Simulation summary

tetragonal Al₇CuY₂ in P4mm, neutral vacancy on the Al sublattice (site 2 of 5), vs. pure elements, 30 atoms/cell / HSE (remark: doubtful: it includes the strain energy of another functional's geometry) / formation enthalpy 0.17 eV
tetragonal CSc₅Se₄ in I4/m, neutral vacancy on the Sc sublattice (6-fold site), calculated in a cell of 30 atoms / BEEF-vdW / electronic density of states near the Fermi level (within about 0.4 eV) 0.455 states/eV per atom
trigonal Ge₂Pt₂Zn in P3̄m1 / GGA-PBEsol (remark: without LO-TO splitting) / highest optical phonon frequency at Γ 207 cm-1
tetragonal Al₇Co₂GeMn₆ in P4mm, pair in the far arrangement / r²SCAN / electronic density of states near the Fermi level (within about 0.4 eV) 0.457 states/eV per atom / near-EF spin polarization -21.25 % / M_tot per cell 31.72 Bohr magnetons / largest on-site spin moment 2.909 Bohr magnetons / pair binding energy (negative = bound) 0.064 eV